DFT results

harmonic transition-state theory on optB88-vdW//rev-vdW-DF2 predicts that MoO(C2H5)Cl2* → MoOCl2* + C2H5* on Mo(110) (remark: the same calculation in rev-vdW-DF2 missed its lab check on barriers; the saddle is mainly another motion than the bond's breaking; further bonds break past the saddle) has a log10 of the forward rate constant in s⁻¹ (200 °C) of 9.0, a log10 of the forward rate constant in s⁻¹ (300 °C) of 9.6, a log10 of the forward rate constant in s⁻¹ (400 °C) of 10.0 and a log10 of the backward rate constant in s⁻¹ (300 °C, per site at unit coverages) of 7.5.
harmonic transition-state theory on rev-vdW-DF2 predicts that NH2NH* dissociation to NH2N* + H* at the (10-11) surface of ruthenium (remark: this method missed its lab check on barriers) has a log10 of the forward rate constant in s⁻¹ (200 °C) of 2.3, a log10 of the forward rate constant in s⁻¹ (300 °C) of 4.4, a log10 of the forward rate constant in s⁻¹ (400 °C) of 5.9 and a log10 of the backward rate constant in s⁻¹ (300 °C, per site at unit coverages) of 0.8.
harmonic transition-state theory on optB88-vdW//rev-vdW-DF2 predicts that the reaction CH3CH2CH2* → CH3CH2CH* + H* on Ir(111) (remark: the same calculation in rev-vdW-DF2 missed its lab check on barriers) has a log10 of the forward rate constant in s⁻¹ (200 °C) of 9.7, a log10 of the forward rate constant in s⁻¹ (300 °C) of 10.2, a log10 of the forward rate constant in s⁻¹ (400 °C) of 10.7 and a log10 of the backward rate constant in s⁻¹ (300 °C, per site at unit coverages) of 8.3.
harmonic transition-state theory on rev-vdW-DF2 gives the reaction CHC(CF3)O* + O* → CC(CF3)O* + OH* on Rh(111) (remark: this method missed its lab check on barriers) a log10 of the forward rate constant in s⁻¹ (200 °C, per site at unit coverages) of -0.5, a log10 of the forward rate constant in s⁻¹ (300 °C, per site at unit coverages) of 1.9, a log10 of the forward rate constant in s⁻¹ (400 °C, per site at unit coverages) of 3.6 and a log10 of the backward rate constant in s⁻¹ (300 °C, per site at unit coverages) of 3.7.
harmonic transition-state theory on rev-vdW-DF2 gives the reaction Cu(iPr-amd)* → Cu(CH3CH(CH2)NC(CH3)NCH(CH3)CH3)* + H* on Al-terminated θ-CuAl2(001) precovered with 21.9 Cu per nm² (1.83 nm² cell, iPr-amd: N,N'-diisopropylacetamidinate) (remark: this method missed its lab check on clean surfaces' barriers; the surface itself rearranges; the layer rearranges into a lower form than its reference; counts from the reactant's rearranged layer; the top may be too high, as its layer is in a higher form than the reactant's; the layer is metastable; may be too fast, as any rise to the separated fragments isn't counted) a log10 of the forward rate constant in s⁻¹ (200 °C) of 0.6, a log10 of the forward rate constant in s⁻¹ (300 °C) of 2.6 and a log10 of the forward rate constant in s⁻¹ (400 °C) of 4.0.